DFT results

| compound | space group | system | theory | result |
|---|---|---|---|---|
| Fe3Pt | P63/mmc | (0001) surface, 10.6 Å film | MEAM (force field) | E_surf 2.32 J m-2 |
| orthorhombic Y2PtZn3 | Pmm2 | neutral Zn vacancy (next to 1 Pt and 2 Zn), supercell size: 24 atoms | HISS | N(E) within ~0.4 eV of EF 0.512 states/eV per atom |